When a Cl atom (bonded to Si; one of 2 alike) of intact adsorbed SiCl4 on (001)-oriented monoclinic HfO2 after surface hydroxylation (7.6 × 10¹⁴ OH/cm² in bridging sites) (at a coverage of 0.95/nm²) is calculated with r²SCAN ΔSCF on r²SCAN+rVV10 geometries (remark: not checked against measurements), the Cl 2p3/2 core-level shift (CLS) from the line of Cl bound to Si in gas-phase SiCl4 is -1.79 eV, the initial-state contribution to the Cl 2p3/2 core-level shift relative to Cl bonded to Si in gas-phase SiCl4 is -0.56 eV and the screening contribution to the Cl 2p3/2 binding energy shift with respect to Cl bound to Si in gaseous SiCl4 is -1.23 eV.